Calculated properties

compound	symmetry	case	functional	calculated band gap [eV]
monoclinic Mg2SnO4	No. 12	+1.5% [100] uniaxial strain, lateral dimensions fixed	RS-DDH	5.0
tetragonal YNb2Al4	No. 139	-	r²SCAN	0.0
trigonal ScBi3Sb2Te9	No. 156	-	PBE0	1.2
tetragonal Ti5WMn4	No. 123	at 4 GPa	optB86b-vdW	0.0